First-principles data

When the band of the skeletal bend at Mo bonded to five C and O (mixed with the skeletal bend at C bonded to Mo and O; one mode per cell) at the reacting site after the step Mo(CO)6 → Mo(CO)5* + CO on α-cristobalite SiO2(101) with 4.9 single silanols per nm² (1.6 nm² cell) is calculated with r²SCAN+rVV10 (remark: such values missed their lab check in r2SCAN+rVV10; the product may have lower forms), the wave number (harmonic) is 645 cm-1 and the ν̃_harm with H replaced by ²H is 643 cm-1.
When In replacing Al at the 180° (112̄0) DW in wurtzite-phase AlN (armchair 180° wall, charge state 0, A = 107 Å² per defect, wall moved as a whole and held flat) is calculated with LDA on r²SCAN+rVV10 geometries (remark: not checked against measurements), the barrier to the wall stepping through the defect in the more favorable direction is 1.908 eV, the activation energy for the domain wall to step through the defect (harder direction) is 1.908 eV, the overall activation energy for the domain wall to cross the defect, easier direction is 2.145 eV, the overall activation energy for the domain wall to cross the defect, harder direction is 2.145 eV and the domain-wall motion barrier without the defect, for the same wall area is 1.946 eV.
When yttrium substituting for titanium neighboring nitrogen substituting for oxygen in anatase titanium dioxide (charge +1, C1 symmetry, atom: the defect's N, with 1 O, 2 Ti and 1 Y as neighbours) is calculated with DFT (r2SCAN), the highest single-atom vibrational wavenumber with all other atoms frozen is 856 cm-1, the ν̃_E (intermediate-stiffness axis, all other atoms fixed) is 631 cm-1 and the single-atom vibrational frequency in the softest direction with all other atoms frozen is 254 cm-1.
We ran r²SCAN + T-matrix and Boltzmann transport on germanium substituting for aluminum in aluminum arsenide (AlAs) (net charge +1 per defect, number density 1 x 10^20/cm^3, scattering by free charge carriers excluded) (remark: this method missed its lab check on dopants that give free carriers; the defect's scattering is probably a little low) and found that its average phonon-defect scattering rate at 0.5 THz is 0.0069 ns⁻¹, its average phonon-defect scattering rate at 1 THz is 0.13 ns⁻¹, its average phonon-defect scattering rate at 1.5 THz is 0.85 ns⁻¹, its average phonon-defect scattering rate at 2 THz is 4.2 ns⁻¹, its average phonon-defect scattering rate at 3 THz is 28 ns⁻¹ and its average phonon-defect scattering rate at 4 THz is 17 ns⁻¹.
We ran DFT (LDA) on monoclinic (P21/c) Hf0.5Zr0.5O2 with Y on 12.5% of the cation sites and compensating vacancies on 3.12% of the O sites (clamped to the polar phase's (001) plane at +2% biaxial strain, in its own lowest orientation, one quasi-random Hf14Zr14Y4O62 cell) (remark: not checked against measurements) and found that its short lattice constant of the pseudocubic cell is 5.125 Å, its intermediate pseudocubic lattice parameter is 5.137 Å and its largest of the three pseudocubic cell lengths is 5.299 Å.
When a C atom (in C2H5Zn; bonded to 2 H, C and Zn, and to Ni of the surface) of reacted ZnEt2 (split into C2H5Zn (on Ni and Si) and C2H5 (on Si)) on bare NiSi(010), in the setting Pnma, whose b is the shortest axis (coverage 0.44 per nm²) is calculated with PBEsol ΔSCF on r²SCAN+rVV10 geometries (remark: not checked against measurements; the thin slab distorts; the surface is metastable, as it has a lower form; other products may be lower), the core-level C 1s binding-energy shift (relative to C bonded to 2 H, C and Zn in gaseous ZnEt2, after adding the adsorbate-free surface's work function) is -1.32 eV.
We ran DLPNO-CCSD(T)/CBS//B3LYP-D4 plus ωB97M-V/SMD solvation with no outer waters on the binding of C₃H₂O₄²⁻ to [Sc(H₂O)₇]³⁺ in water to give [Sc(C₃H₂O₄)(H₂O)₄]⁺ and 3 H₂O (ligand, in any protonation state: malonate) (remark: the same calculation in ωB97M-V/SMD missed its lab check; the method's mean absolute error on like measurements is 9.5 log units) and found that its log10 of the association constant at 25 °C is 24.6.
We ran DFT-PBEsol on the band of the antisymmetric C-H stretch of CH3 bonded to Si (6 modes per cell) at the reacting site after the step N-H* + SiMe3(NMe2) → N-SiMe3* + HNMe2 on AlN(101̄0) with 1 ML NH₂ atop surface Al and 1 ML H atop surface N (one per site) (lateral cell size 0.9 nm²) (remark: not checked against measurements; the product may have lower forms; rough, from few k-points) and found that its sum of the two in-plane components of the infrared intensity per cell is 99 km/mol.